* α-cristobalite SiO2(101) terminated by 4.9 non-geminal single silanol groups per nm², reaction O-SiMe2(NMe2)* + MeOH → O-SiMe2(OMe)* + HNMe2 (co-reactant's ligand exchange; following O-H* + SiMe2(NMe2)2 → O-SiMe2(NMe2)* + HNMe2; the grafted Si is bonded to one O of the surface), 1.63 nm² surface cell: rev-vdW-DF2//r2SCAN+rVV10 (remark: r2SCAN+rVV10 missed its lab check on barriers; a higher saddle may lie on the way) activation energy with respect to the adsorbed reactant 1.23 eV, transition-state energy relative to the separated reactants 0.48 eV
* (100) surface of Si0.5Ge0.5 in the 2×1 reconstruction with one H at each end of every dimer, etch step (*Ge)2Si(OH)2 + H2O(g) → (*Ge)Si(OH)3 + *GeH (H2O breaking the Si-Ge back bond; once the site has reacted with 1 H2O), Si center, neighbors before reaction O (1.64 Å), O (1.65 Å), Ge (2.38 Å) and Ge (2.39 Å), scission of the 2.38 Å bond, 1.22 nm² cell: HSE06-D3(BJ)//r2SCAN+rVV10 with a ωB97M-V cluster correction (remark: r2SCAN+rVV10 missed its lab check on barriers; one random arrangement of the alloy) reaction barrier measured from the adsorbed initial state 1.15 eV, transition-state energy relative to the separated reactants 0.71 eV, reverse barrier height 1.49 eV
* 2H-MoS2, interstitial Ru (Ru_i): DFT-HSE06 (remark: a lower state may be missing; a further charge may be stable; this method missed its lab check) most positive stable charge 2 e
* reaction of HF with Si(OSiH3)2(OH)–OH (model compound for SiO2) that cleaves the Si–O linkage in aqueous solution, 3 additional explicit water molecules, 1 M etchant, associative mechanism: ωB97M-V/C-PCM//B3LYP-D4 (remark: this method missed its lab check; the change with temperature is unreliable) log10 k (Eyring, per bond, k in s⁻¹, 80 °C, 1 M etchant) 1.2
* cyclo[CH(O)CHCHCHCHCH] adsorbed on Ru(10-11): r2SCAN+rVV10//rev-vdW-DF2 (remark: the same calculation in rev-vdW-DF2 missed its lab check) formation energy w.r.t. H2O(g) + CH4(g) + H2(g) 4.65 eV
* TS of the oxidative addition Mo(CO)5(g) + SiH4(g) → MoH(SiH3)(CO)5(g), reaction step 2 of 2 on the singlet potential energy surface: ωB97X-D3(BJ) magnitude of the imaginary vibrational frequency 88 1/cm, length of the extra carbon-silicon bond connecting the two reaction partners 2.65 Å, Mayer bond index of the additional C–Si bond joining the two reactants 0.17, length of the extra carbon-hydrogen bond connecting the two reaction partners 1.99 Å, Mayer bond index of the additional C–H bond joining the two reactants 0.14, overall charge on the first reactant's atoms by Hirshfeld (stockholder) partitioning 0.18 e
* bare Ag(111), ordered monolayer of the thiol C2H6S (R-SH → RS* + ½ H2, R = ethyl), 4.63 molecules per nm², 1 per cell: optB88-vdW on rev-vdW-DF2 geometries (remark: not checked against measurements; without the metal adatoms that real thiolates bind) monolayer formation energy per molecule from the uncoated substrate and the vapor (negative values favorable) -0.89 eV
* NH2/H-terminated Si(100)-(2×1) (one of each per dimer, all NH2 on the same side of the dimer row), surface N atom (bonded to 3 H and Si; donating an H bond to Cl, donating an H bond to N; 0.1 Å below the adsorbate-free surface's top heavy atom) beside reacted Cl2 (split into Cl (on Si) and Cl (with no bond to the surface)), adsorbed at a surface density of 0.85 × 10¹⁴ per cm²: PBEsol ΔSCF on r2SCAN+rVV10 geometries (remark: other products may be lower) N 1s XPS binding energy referred to the vacuum level of the surface before adsorption and calibrated to a single measured peak 404.42 eV
* Cu (Fm-3m), free-standing 0.75 nm diameter [100] nanowire, 14 atoms per repeat, 300 K, current along the wire, by projection on atomic spheres: DFT-r2SCAN fraction of the ballistic conductance carried by undercoordinated atoms 86.0 %
* a-Al2O3 with an areal fluorine density of 7.2×10¹⁴ cm⁻², reaction Al* + 3 F* + 2 SiI4(g) → Al vacancy + AlFI2(g) + 2 SiFI3(g) at a top Al atom (originally bonded to 2 O and 2 F), 1.11 nm² surface cell: RPBE//r2SCAN+rVV10 (remark: r2SCAN+rVV10 missed its lab check on which materials etch; one patch of a glass that a learned potential made; the surface is metastable, as it has a lower form) energy of the overall reaction per atom removed 1.34 eV
* fluorosilicate glass (SiOF) with 7 atomic percent fluorine (model composition Si36F8O68), reaction Si-F + NH3 → Si-NH2 + HF of one molecule with one Si-F bond, at one 1.58 Å bond picked for a low transition state, with the attacked Si bonded to F at 1.58, O at 1.60, O at 1.61 and O at 1.62 Å, and the leaving F to Si at 1.58 Å, the 1st of 2 such: rev-vdW-DF2 on r2SCAN+rVV10 geometries (remark: the same calculation in r2SCAN+rVV10 missed its lab check on reaction energies; the glass is a bond-switching model) reaction energy (relative to the gas-phase molecule and pristine glass, by-product in the gas phase, negative if exothermic) 0.62 eV
* the reaction (EtCp)* → cyclo[C(CHCH3)CHCHCHCH]* + H* on Si-terminated CoSi2(111): harmonic transition-state theory on r2SCAN+rVV10//rev-vdW-DF2 (remark: the same calculation in rev-vdW-DF2 missed its lab check on barriers; the barrier may be too low, as DFT didn't follow the whole path) log10 kf(200 °C) in s⁻¹ 4.1, log10 kf(300 °C) in s⁻¹ 5.6, log10 kf(400 °C) in s⁻¹ 6.6, log10 of the reverse rate constant in s⁻¹ at 300 °C, per site at unit coverages 3.5
* Cu in place of one Ru atom in the top plane of the Al/Ru-terminated RuAl(110) surface: RPBE on rescaled rev-vdW-DF2 geometries (remark: the same calculation in rev-vdW-DF2 missed its lab check on pure metals) ΔE_sub (Cu from Cu(s), Ru to Ru(s)) -0.33 eV, ΔE_seg (this site minus the equivalent site at 4.2 Å depth) -0.66 eV
* a-HfO2 with an OH site density of 6.7 sites/nm², reaction C4H12NOSi* + H2O → C4H13NOSi + OH* at a full inhibitor layer of bis(dimethylamino)dimethylsilane (bound by SiMe2(NMe2)2 + H* → SiC4H12N* + C2H7N; 1.7 per nm²), A = 1.19 nm², P = 10 Pa: transition-state theory on rev-vdW-DF2//r2SCAN+rVV10 (remark: r2SCAN+rVV10 missed its lab check on layers' densities and losses; one patch of a glass that a learned potential made) log10 of the site-normalised net rate (s⁻¹) at 150 °C, parallel reactions not considered -3.5, log10 of the site-normalised net rate (s⁻¹) at 250 °C, parallel reactions not considered -1.4, log10 of the site-normalised net rate (s⁻¹) at 350 °C, parallel reactions not considered -0.1, log10 of the site-normalised net rate (s⁻¹) at 450 °C, parallel reactions not considered 0.5
* wurtzite Al0.67Sc0.33N co-doped with Zn on 8.33% of cation sites and O on 8.33% of anion sites, 0 GPa, Al28Sc16Zn4N44O4 quasirandom supercell, single configuration: r2SCAN+rVV10 (remark: not checked against measurements) lattice constant a 3.284 Å, cell length c 4.945 Å
* aqueous [Mn(OH)2(H2O)4], octahedral, sextet: B3LYP-D4/C-PCM with 12 explicit outer waters d_avg(Mn–OH) 2.125 Å, average Mn–Ow bond distance 2.298 Å, mean number of solute–H···OH₂ hydrogen bonds to the outer waters 8.5, mean H-bond count with outer waters (solute as acceptor) 5.5
* isolated Ge⁰–In⁰ atom pair, lowest electronic state found, head-on collision, vs. center-of-mass energy: scalar-relativistic PBE0 (remark: not checked against measurements) classical turning point at 1000 eV 0.641 Å
* gas-phase dissociative electron attachment e⁻ + SiHEt → SiEt + H⁻: PBE0-D3(BJ)//ωB97X-D3(BJ) (remark: not checked against measurements) thermochemical threshold at 0 K 2.50 eV
* an isolated pair of neutral Si and Rb atoms, lowest electronic state found: scalar-relativistic r2SCAN E_HOMO at R = 0.2 Å -1.25 eV, E_HOMO at R = 0.25 Å -4.51 eV, E_HOMO at R = 0.3 Å -4.24 eV, E_HOMO at R = 0.35 Å -4.11 eV, E_HOMO at R = 0.4 Å -4.16 eV, E_HOMO at R = 0.45 Å -3.70 eV
* thermal ALD of Mo on Mo(110) using CpMo(CO)3H followed by O2 and then NH3, doses: 10 Pa for 2 s then 100 Pa for 10 s then 100 Pa for 10 s, with 5 s purges: a mean-field microkinetic model on optB88-vdW//rev-vdW-DF2 (worse than guessing on published processes) (remark: this model missed its lab check; the model has no sink for the precursor's carbon, so any that stays limits growth; saturation is unsure, as dense layers rebuild the surface) ALD window lower temperature limit, 50–400 °C scan 400 °C
* the reaction CH3C(N)NH* → CH3C(N)N* + H* on Co(0001): harmonic transition-state theory on RPBE//rev-vdW-DF2 log10 kf(200 °C) in s⁻¹ 0.2, log10 kf(300 °C) in s⁻¹ 2.5, log10 kf(400 °C) in s⁻¹ 4.1, log10 of the reverse rate constant in s⁻¹ at 300 °C, per site at unit coverages 3.3
* amorphous In-Ga-Zn oxide (In:Ga:Zn = 1:4:1), Ga atom (bonded to 5 O; 3.86 Å from the defect) at interstitial H (charge -1; as a hydroxyl; nearest metals Ga at 2.4 Å, Ga at 2.4 Å, Ga at 2.5 Å, In at 2.7 Å and In at 2.9 Å): LAK on r2SCAN geometries (remark: such values missed their lab check; a learned potential made the glass; metals trap two of the electrons, and in HSE06 such forms are almost never as stable as charge +1; includes a lasting rearrangement of the glass) ⁷¹Ga NMR quadrupolar coupling parameter C_Q 9.8 MHz
* fourth intermediate in the aqueous oxidation of the Ge-Ge bond of GeF3-GeH3 (a cluster model of germanium) by HO2⁻, 3 further explicit waters, etchant at 1 mol/L, multistep oxidation; at this point: adduct: ωB97M-V/SMD//B3LYP-D4 Wiberg bond index of the Ge–Ge bond to the leaving group 0.90, intrinsic atomic orbital (IAO) charge on the Ge center 1.46 e, IAO-derived partial atomic charge on the Ge being displaced 0.30 e, Wiberg bond order of the new Ge–O bond 0.39
* Pb-doped, O-deficient tetragonal ZrO2 (P42/nmc) with Pb on 3.12% of cation sites and compensating vacancies on 1.56% of O sites, 0 GPa, Zr31PbO63 quasirandom supercell, single configuration: r2SCAN+rVV10 (remark: this method missed its lab check) ΔE relative to the polar Pca2_1 phase 26.1 meV per formula unit
* isolated Mg⁰–Ca⁰ atom pair, lowest state found, E_int/Vnn, with Vnn the nuclear repulsion energy: scalar-relativistic r2SCAN (remark: not checked against measurements) screening function at r = 2.6 Å 0.000665, screening function at r = 2.8 Å 0.000458, screening function at r = 3 Å 0.000179, screening function at r = 3.25 Å -3.97e-05, screening function at r = 3.5 Å -0.000154
* amorphous In-Zn-O with In:Zn = 1:3, O atom (bonded to 4 Zn; 3.26 Å from the defect) (the lower in coupling of 2 such) at an O vacancy holding one H (charge -1; as H on metal; the missing O was bonded to 1 In and 3 Zn; nearest metals Zn at 1.5 Å, Zn at 2.0 Å, Zn at 2.1 Å, In at 2.1 Å and In at 3.5 Å): DFT-r2SCAN (remark: such values missed their lab check; a learned potential made the glass; it may ionize in a larger cell; metals trap two of the electrons, and in HSE06 such forms are almost never as stable as charge +1) ¹⁷O quadrupole coupling constant (C_Q) -1.80 MHz, quadrupolar asymmetry 0.77
* the reaction TiCpCl3* + Al* → TiCpCl2* + AlCl* on Al-terminated Al3Ti(110): rev-vdW-DF2 (remark: this method puts whole depositions too far uphill) ΔE_rxn (species adsorbed separately) -1.15 eV
* gas-phase ion-pair formation e⁻ + SiH3(NEtMe) → SiH3⁻ + NEtMe⁺ (rearranged) + e⁻: r2SCAN-D4//ωB97X-D3(BJ) (remark: not checked against measurements) thermochemical threshold at 0 K 7.50 eV
* 4H-SiC (P6_3mc), vacancy–vacancy defect pair (VC–VC), 4H polytype, charge -1, spin 1/2, on the quasi-cubic site of C and the quasi-cubic site of C, about C1 symmetry, nucleus: Si with 2 C at 2.14 to 2.16 Å and 3 Si at 2.33 to 2.45 Å, 3.91 Å from the atom with the most spin: r2SCAN on HSE06 geometries Voronoi spin population of the atom 0.026 electrons
* N_Se in free-standing puckered monolayer SnSe: r2SCAN+rVV10 + SOC (remark: such values missed their lab check) (−1/+1) thermodynamic transition level above the valence band edge 0.17 eV, (−1/+1) thermodynamic transition level below the conduction band edge 1.13 eV, absolute (+1/-1) transition level (vacuum level = 0) -4.47 eV
* gas-phase dissociation HfF2(NMe2)2 → HfF(NMe2)2 + F: B2GP-PLYP-D3(BJ)//ωB97X-D3(BJ) (remark: not checked against measurements) energy required to break the bond at T = 0 K 6.97 eV
* gaseous SiPhCl3⁺, doublet, cation of: trichloro(phenyl)silane: ωB97X-D3(BJ) Si–C distance (center to ligand) 1.886 Å, Si–Cl distance (center to ligand) 2.004 Å, smallest C–Si–Cl valence angle 106 degrees, largest C–Si–Cl bond angle 109 degrees, narrowest Cl–Si–Cl angle 111 degrees, θ_max(Cl–Si–Cl) 112 degrees